DFT results

crystal; symmetry; method; remark; result
AgZnNbO₄; I4̄; PET-OMat-S+D3(BJ) (machine-learned potential); -; atomic volume 16.6 Å³ per atom
GeSb₂S₄; I4̄m2; DFT (LDA); doubtful: it includes the strain energy of another functional's geometry; heat of formation -0.22 eV per atom
Cu₂SiS₂Te; Imm2; DFT (r2SCAN); -; heat of formation -0.40 eV per atom
TiNi₂Au; P4/mmm; LAK; -; calculated band gap 0.00 eV